Simulation summary

r2SCAN shifted to the HSE06 gap gives Ca₃In₂N₄ (calcium indium nitride) (space group C2/c, monoclinic) a static refractive index n(0) of 2.46, a high-frequency relative permittivity of 6.05, a refractive index at 589 nm of 2.75, a long-wavelength refractive-index anisotropy of 0.096, an optical birefringence at 589 nm of 0.134 and a direct absorption edge (α = 1 μm⁻¹) of 1.97 eV.